GGA-PBEsol run on Ba5Se4Te (space group Immm, orthorhombic) finished: harmonic mean of the directional hole effective masses = 0.476 mₑ, VRH shear modulus G = 21.56 GPa, Hill-averaged Young's modulus = 54.41 GPa, Hill-averaged Poisson ratio = 0.262, speed of sound (longitudinal, polycrystalline) = 3.603 km/s
r²SCAN run on CuAu-ordered copper aluminum selenide finished: VRH shear modulus G = 31.85 GPa, Hill-averaged Young's modulus = 83.37 GPa, elastic constant C11 = 129.2 GPa, elastic constant C12 = 33.00 GPa, elastic constant C13 = 57.88 GPa
PBEsol+SOC run on Heusler Co2FeIn (space group Fm-3m) finished: net spin moment = 1.28 μB/atom
GGA-PBEsol run on MnFe5Al3 (space group Fmm2) (remark: doubtful) finished: atomic volume = 11.2 A^3/atom
GFN1-xTB (tight binding) run on Ge2Si2Sn (space group Cm, monoclinic), P = 1.5 GPa finished: atomic volume = 24.2 A^3/atom
MACE-MPA-0 (machine-learned potential) run on CoIr2Ni (space group C2/m, monoclinic), under uniaxial strain of -0.75% in the [100] direction finished: atomic volume = 12.9 A^3/atom
PET-MAD-S 1.6 (machine-learned potential) run on SrAuSb (space group P-6m2) finished: heat of formation = -1.00 eV atom⁻¹
GGA-PBEsol run on Au4Si (space group I-42m) (remark: without LO-TO splitting) finished: top zone-centre optical mode = 329 cm^-1